Simulation summary

MnAu₂Ag₆(1 0 0) surface (C2/m), 11.7 Å slab by HLE17 -> mean density of states in a window of roughly ±0.2 eV centred on EF 0.336 states/eV per atom, spin polarization near the Fermi level -5.76 %, largest local spin magnetic moment μ_spin 4.315 μB
SrIrIn₂(0 0 1) surface (Cmcm), 16.1 Å slab by HSE06 -> mean density of states in a window of roughly ±0.2 eV centred on EF 0.407 states/eV per atom